Q: What does HSE06 with spin-orbit coupling where it matters, averaged at 300 K, over all directions give for tetragonal Cd$_2$GeSiAs$_4$ (I$\bar{4}$)?
A: The average hole effective mass (HSE06) is 0.27 mₑ.

Task: estimate the DFT-r2SCAN result for a neutral Mg vacancy in Mg3Au2In (Pmc21) (Mg-rich).
Answer: formation energy E$_f$ 0.87 eV

Task: estimate the DFT-r2SCAN result for the orthorhombic SrPb$_2$O$_3$ (001) surface (Pnma).
Answer: ionization potential (IP) 4.66 eV

Q: What does DFT-r2SCAN give for the (20-21) surface of ScNi6Ge4 (P-6m2) (remark: on the NiGe side of (20−21), with the saddle 1.08 eV below the gas)?
A: The r²SCAN barrier height E$_b$ for dissociative chemisorption of gaseous CO$_2$ is 0.00 eV.

Task: estimate the DFT-HSE06 result for orthorhombic CsZnAlF$_6$ (Pnma).
Answer: calculated lowest direct bandgap 7.62 eV

Q: What does r2SCAN+rVV10 give for the (210) surface of Sb3O4F (P2/c)?
A: The surface energy per unit area is 0.40 J m⁻².

Q: What does DFT-r2SCAN give for monoclinic Ca$_2$MgTeO$_6$ (C2/m)?
A: The E$_{form}$ is -2.53 eV atom⁻¹.

Task: estimate the BEEF-vdW, on RPBE's structures result for the cubic Co$_2$AlSi (110) surface (Fm$\bar{3}$m).
Answer: O adsorption energy (BEEF-vdW) -0.27 eV

Task: estimate the DFT-r2SCAN result for the trigonal LiLa$_{12}$Ag$_3$Ge$_4$S$_{28}$ (11$\bar{2}$2) surface (P3).
Answer: surface energy per unit area 0.69 J m⁻²

Q: What does DFT-r2SCAN give for rhombohedral Pd$_{23}$HgSb$_{12}$Te$_{12}$ (R3)?
A: The net spin moment is 0.00 μ_B/atom.

Task: estimate the DFT-r2SCAN result for the cubic NiMn$_2$S$_4$ (100) surface (Fd$\bar{3}$m) (remark: on the second side of (100), C next to Mn, H to S).
Answer: r²SCAN co-adsorption energy of adjacent CH$_4$ fragments 1.53 eV

Task: estimate the DFT-r2SCAN result for the triclinic Ag$_8$Ga$_7$SbSe$_8$S$_8$ (1$\bar{2}$1) surface (P1).
Answer: surface energy per unit area 0.34 J m⁻²